NiAs-type SnPt by r2SCAN -> net moment 0.00 μB per atom
tetragonal AgLiB2S4 in #82 by r2SCAN -> net moment 0.00 μB per atom
trigonal dititanium carbide in #166 by r2SCAN -> net moment 0.00 μB per atom
ScZrH6 in Pm-3 by r2SCAN -> net moment 0.00 μB per atom
cubic InIrLu2 in #225 by r2SCAN+rVV10 -> net moment 0.00 μB per atom
rhombohedral barium titanate by PBEsol -> net moment 0.00 μB per atom
rhombohedral In2LiGeSb in #160 by r2SCAN+rVV10 -> net moment 0.00 μB per atom
CsCl-type RuSc by r2SCAN -> net moment 0.00 μB per atom
trigonal Fe4Ti3SiTe2 in #156 by r2SCAN+rVV10 -> net moment 0.00 μB per atom
cubic ordered CdSe0.25S0.75 in #215 by HSE06 -> net moment 0.00 μB per atom
tetragonal Be3MgTe4 in #121 by r2SCAN+rVV10 -> net moment 0.00 μB per atom
monoclinic PdTl2As4Se8 in #8 by r2SCAN+rVV10 -> net moment 0.00 μB per atom
tetragonal Al2BeGd2CaSi2O12 in #142 by r2SCAN (remark: the magnetic order is undecided) -> net moment 0.00 μB per atom
RuBi3 in Im-3 by r2SCAN -> net moment 0.00 μB per atom
USi3 in Pm-3m by r2SCAN -> net moment 0.00 μB per atom
hexagonal Zr3BiTe2 in #189 by r2SCAN+rVV10 -> net moment 0.00 μB per atom
monoclinic Co3YO6 in #12 by r2SCAN -> net moment 0.00 μB per atom
monoclinic Nb2Bi3LaPbO11Te in #4 by r2SCAN -> net moment 0.00 μB per atom
monoclinic HgSr2SbO6 in #12 by r2SCAN+rVV10 (remark: the magnetic order is undecided) -> net moment 0.00 μB per atom
tetragonal rhodium vanadate in #109 by r2SCAN+U -> net moment 0.00 μB per atom
ScPtP in Pnma by r2SCAN -> net moment 0.00 μB per atom
cubic BiY4Te3 in #221 by r2SCAN -> net moment 0.00 μB per atom
orthorhombic AuPaGe in #62 by r2SCAN -> net moment 0.00 μB per atom
orthorhombic CoFeWVSi2 in #26 by PBEsol -> net moment 0.00 μB per atom
triclinic H3O17Mn7Fe in #1 by r2SCAN+U -> net moment 0.00 μB per atom
triclinic TaTi2Cu4BiO12 in #1 by r2SCAN+U -> net moment 0.00 μB per atom
orthorhombic W3Cu2Cs2O12 in #19 by r2SCAN+U (remark: the magnetic order is undecided) -> net moment 0.00 μB per atom
trigonal Sn5PtBiLu5O21 in #164 by r2SCAN -> net moment 0.00 μB per atom
cubic VNi6O8 in #225 by r2SCAN+U (remark: the magnetic order is undecided) -> net moment 0.07 μB per atom
PbTe in P63/mmc by r2SCAN -> net moment 0.00 μB per atom
orthorhombic Sn2Mn3Li3 in #65 by r2SCAN -> net moment 0.00 μB per atom
orthorhombic CaBaSi in #62 by r2SCAN -> net moment 0.00 μB per atom